Calculated properties

When HfHCl₃ (Ima2, #46) is calculated with r2SCAN+rVV10, the d_NN(Hf–H) is 1.89 angstrom and the d_NN(Hf–Cl) is 2.33 angstrom.